DFT results

When an isolated system of one neutral calcium atom and one neutral arsenic atom (collision: head-on, energy: CM frame, electronic state: lowest found) is calculated with scalar-relativistic LDA (remark: not checked against measurements), the closest-approach distance at 1000 eV is 0.529 Å and the closest-approach distance at 3000 eV is 0.3614 Å.
We ran scalar-relativistic MP2 on an isolated pair of neutral Mg and Si atoms (lowest electronic state found, head-on collision, by centre-of-mass energy) (remark: not checked against measurements) and found that its closest-approach distance at 1000 eV is 0.3659 Å and its closest-approach distance at 3000 eV is 0.2251 Å.
We ran scalar-relativistic PBE0 on an isolated system of one neutral cadmium atom and one neutral gold atom (collision: head-on, energy: CM frame, electronic state: lowest found) (remark: not checked against measurements) and found that its closest-approach distance at 1 eV is 2.105 Å, its closest-approach distance at 3 eV is 1.981 Å, its closest-approach distance at 10 eV is 1.776 Å, its closest-approach distance at 30 eV is 1.545 Å, its closest-approach distance at 100 eV is 1.265 Å and its closest-approach distance at 300 eV is 1.006 Å.
When an isolated system of one neutral titanium atom and one neutral cadmium atom (collision: head-on, energy: CM frame, electronic state: lowest found) is calculated with scalar-relativistic Hartree-Fock (remark: not checked against measurements), the closest-approach distance at 3000 eV is 0.4157 Å.